Simulation summary

## bare Ru(0001) surface, F atom (in F5Mo; bonded to Mo, and to Ru of the surface; F-Mo 2.11 Å, F-surface Ru 2.16 Å; one of 2 alike) of the adsorbed product of the step MoF6 → MoF5* + F*, coverage 0.99 per nm²
PBEsol ΔSCF on r2SCAN+rVV10 geometries results
remark: not checked against measurements; the product may have lower forms
F 1s XPS chemical shift referenced to F bonded to Mo in the free MoF6 molecule after addition of the adsorbate-free surface's work function: -4.47 eV

## Ni5Al3 (Cmmm), 0.2 at.% excess Al, with the a axis shorter than b
PBEsol + dilute-defect thermodynamics results
remark: the same calculation in r2SCAN missed its lab check on diffusion in compounds; a lower path may exist
E_a^eff (V_Al, a axis, 300 °C), formation + migration: 4.21 eV
apparent a-axis diffusion activation energy at 300 °C, Al antisite–vacancy complex mechanism, formation plus migration: 3.04 eV
effective E_a of diffusion by the divacancy mechanism at 300 °C, a direction, sum of formation and migration energies: 4.21 eV
total effective diffusion barrier (formation + migration) for Al_i along [100] at 300 °C: 4.59 eV

## a-InGaZnO4 obtained at a quenching rate of 270 K ps⁻¹, O atom (bonded to 3 In at 2.06 to 2.13 Å), defect-free, quenched sample 2
LAK on r2SCAN geometries results
remark: such values missed their lab check; a learned potential made the glass
NQCC C_Q for ¹⁷O: 3.20 MHz

## gas-phase reaction Ti(NEt2)(OMe)3 → TiH(OMe)3 + EtN=CHMe
PBE0-D3(BJ) results
remark: not checked against measurements
ΔrH(298 K): 174.4 kJ/mol
entropy of reaction at 298 K and 1 bar: 179 J/(mol K)

## half-monolayer (2×1) phase of O in triply coordinated sites on Mo(110), Cl atom (bonded to Mo; Cl-Mo 2.23 Å; one of 2 alike) of intact adsorbed MoCl5, coverage 0.89 per nm²
r2SCAN ΔSCF on r2SCAN+rVV10 geometries results
remark: its lab check passed, but had no case like this; partly dissociated, with a bond stretched by over 18%; at best metastable, as a reacted form is lower
Cl 2p3/2 core-level binding energy relative to E_F (calibrated against one experimental peak): 198.15 eV

## amorphous oxide of In and Ga in the atomic ratio 1:2, O atom (bonded to 2 Ga; 3.71 Å from the defect) at interstitial H (charge -1; as a hydroxyl; nearest metals In at 2.6 Å, In at 2.7 Å, Ga at 2.9 Å, Ga at 3.0 Å and Ga at 3.2 Å)
LAK on r2SCAN geometries results
remark: such values missed their lab check; a learned potential made the glass; metals trap two of the electrons, and in HSE06 such forms are almost never as stable as charge +1; includes a lasting rearrangement of the glass
NQCC C_Q for ¹⁷O: 5.13 MHz

## SOCl2 adsorbed on α-cristobalite SiO2(101) with 2.4 –OSi(CH3)3 and 2.4 –OH per nm², coverage 0.61 per nm², intact
r2SCAN+rVV10 results
remark: distant slab atoms move, so it may depend on the cell's size; one of several forms of this termination; at best metastable, as a reacted form is lower in r2SCAN+rVV10
adsorbate net charge from Bader analysis: 0.00 e
ΔE_vac on adsorption: 0.02 eV

## CH3N(CH)CH2* dissociation into CH3NCH* and CH2* on the Al/Ir-terminated IrAl(110) surface
harmonic transition-state theory on optB88-vdW//rev-vdW-DF2 results
remark: the same calculation in rev-vdW-DF2 missed its lab check on barriers
log10 k_f(200 °C) in s⁻¹: 1.8
log10 k_f(300 °C) in s⁻¹: 3.7
log10 k_f(400 °C) in s⁻¹: 5.0
log10 of the backward rate constant in site⁻¹ s⁻¹ at 300 °C and unit coverages: 6.0